We ran r²SCAN+rVV10 on trifluoroacetylacetone (enol) adsorbed on bare Rh(111) (molecularly adsorbed at 1.01 per nm²) and found that its shortest bond length between an O atom of the adsorbate and an Rh atom of the surface is 2.05 Å and its shortest bond length between an C atom of the adsorbate and an Rh atom of the surface is 2.13 Å.